Task: estimate the DFT-r2SCAN result for Mg3Fe3O8 (R-3m, no. 166).
Answer: density 4.25 g/cm³, energy above competing phases 29 meV/atom, cohesive energy 5.16 eV/atom and states at Fermi level 0.19 per eV per atom

Task: estimate the DFT-r2SCAN result for Co2NiPt (P4_2/mmc, no. 131).
Answer: net moment 1.30 μB per atom

Task: estimate the DFT-r2SCAN result for Zr2BiSb3 (P2_1/m, no. 11).
Answer: density 8.36 g/cm³, cohesive energy 4.09 eV/atom and states at Fermi level 0.20 per eV per atom

Task: estimate the r2SCAN+rVV10 result for MoO(PO4) (P4/n, no. 85).
Answer: energy of formation -2.27 eV per atom

Task: estimate the DFT-HSE06 result for KVMoCl6 (P3).
Answer: theoretical band gap 2.56 eV

Q: What does DFT-r2SCAN give for Ni7Rh4H4 (I4/mmm) (remark: the magnetic order is undecided)?
A: The largest atomic moment is 1.01 μB, the magnetisation is 0.56 T, the size of the spin polarisation at Fermi level is 49 % and the lead of parallel spins over the best other order is 0.0 meV per magnetic atom.

Task: estimate the DFT-HSE06 result for BPO4 (P1, no. 1).
Answer: theoretical band gap 9.29 eV

Q: What does DFT-r2SCAN give for SrCaRe2O6 (Pmn2_1, no. 31)?
A: The energy of formation is -2.30 eV per atom.